corundum divanadium trioxide (space group R-3c, No. 167) was studied in PBE, where its magnetic moment equals 0.44 μB per atom. Within PBE, LaCeCu2Sn2 (space group P-3m1) (+1.5% biaxial strain in the (11-20) plane) is found to have a magnetic moment of 0.15 μB per atom. Within PBEsol, orthorhombic MnCoNi2 (space group Pmmm, No. 47) (-0.5% strain applied along the [100] axis) is found to have a magnetic moment of 0.00 μB per atom. Within PBEsol, Cu2Cr2PAs (space group P4mm) (+5.4% shear strain between [110] and [001]) is found to have a magnetic moment of 0.03 μB per atom. trigonal ReWS4 (space group P-3m1, No. 164) (keeping the TaWS4 lattice) was studied in LDA, where its magnetic moment equals 0.00 μB per atom. Within LDA+U, trigonal LiCdCoF6 (space group P-31c, No. 163) (spin-polarized, FM) is found to have a magnetic moment of 0.44 μB per atom. trigonal nickelous bromide (space group P-3m1, No. 164) (octahedral 1T input geometry) was studied in rev-vdW-DF2, where its magnetic moment equals 0.67 μB per atom. Within r2SCANh, Li2VO3 (space group Cc) (spins alternating (100) planes) is found to have a magnetic moment of 0.00 μB per atom. Within PBE, tetragonal BaMnCu2 (space group P4/mmm, No. 123) is found to have a magnetic moment of 0.98 μB per atom. Within PBE, orthorhombic Co2Cu2Si (space group Ccc2, No. 37) is found to have a magnetic moment of 0.43 μB per atom. cubic perovskite KNiF3 (space group Pm-3m) (+2.4% uniaxial strain along [110], other dimensions held) was studied in mBJ, where its magnetic moment equals 0.00 μB per atom. Within PBE, tetragonal Mn7PtPd6 (space group P4/mmm, No. 123) is found to have a magnetic moment of 2.19 μB per atom. Within LDA, Cs3CoBr5 (space group I4/mcm) (+2% biaxial strain in the (001) plane) is found to have a magnetic moment of 0.33 μB per atom. Within RPBE, a sheet of nickelous oxide is found to have a magnetic moment of 0.62 μB per atom. RuFe (space group Cmmm) was studied in PBE, where its magnetic moment equals 1.65 μB per atom. Within PBE, hexagonal LuNiP (space group P6_3/mmc, No. 194) is found to have a magnetic moment of 0.00 μB per atom. Within r2SCAN+rVV10, monoclinic Co2PtAl4 (space group Cm, No. 8) (keeping the Co2NiAl4 lattice) is found to have a magnetic moment of 0.22 μB per atom. KGdMo2O6 (space group P4/mmm) was studied in r2SCAN, where its magnetic moment equals 0.69 μB per atom. Within LDA (VWN), L10 MnGa is found to have a magnetic moment of 1.23 μB per atom. Within PBEsol, hexagonal CeAuSn (space group P6_3mc, No. 186) (+2% strain applied along the [0001] axis) is found to have a magnetic moment of 0.33 μB per atom. Within PBE, monoclinic IrCo2Pt (space group C2/m, No. 12) (biaxially strained by -1% in the (001) plane) is found to have a magnetic moment of 1.05 μB per atom. Within PBE, Fe2Co3 (space group I4/mmm) is found to have a magnetic moment of 1.97 μB per atom. Cs2NiO2 (space group I4/mmm) was studied in LAK, where its magnetic moment equals 0.39 μB per atom. orthorhombic Co4Pd3Ni (space group Amm2, No. 38) (biaxially strained by -1% in the (001) plane) was studied in PBEsol, where its magnetic moment equals 1.08 μB per atom.